DFT results

CuAg (P3m1) by r2SCAN -> D(E) averaged from about 0.2 eV below to about 0.2 eV above EF 0.270 states/eV per atom, ⟨vF⟩ 11.92 10⁵ m/s
PtZrGe2 (100) (Pmn21), 6.2 Å film by PBE -> D(E) averaged from about 0.2 eV below to about 0.2 eV above EF 0.503 states/eV per atom
hcp Pb (P63/mmc), (0001) surface, 14.6 Å film by WC -> D(E) averaged from about 0.2 eV below to about 0.2 eV above EF 0.628 states/eV per atom
AlZr2N MAX phase (10-10), 8.4 Å film by AM05 -> D(E) averaged from about 0.2 eV below to about 0.2 eV above EF 0.681 states/eV per atom
VTiO4 (I-4m2) by PBE -> D(E) averaged from about 0.2 eV below to about 0.2 eV above EF 0.547 states/eV per atom, near-EF spin polarization 95.22 %, highest spin magnetic moment among all atomic sites 0.786 Bohr magnetons
FeCo, (11-20)-oriented film, about 9 Å thick, with Mo for the outermost Fe by LDA -> D(E) averaged from about 0.2 eV below to about 0.2 eV above EF 1.664 states/eV per atom, near-EF spin polarization 1.15 %, highest spin magnetic moment among all atomic sites 1.531 Bohr magnetons
CoReP (010) (Pnma), 7.6 Å film by LDA -> D(E) averaged from about 0.2 eV below to about 0.2 eV above EF 0.948 states/eV per atom
L12 InAg3 (111), 9.8 Å film by BLYP -> D(E) averaged from about 0.2 eV below to about 0.2 eV above EF 0.419 states/eV per atom